Computed values

[HISS] (11-20) rhombohedral KScS2 surface (R-3m, #166), slab thickness = 5.7 Å (remark: doubtful: it includes the strain energy of another functional's geometry): surface energy = 0.75 J/m²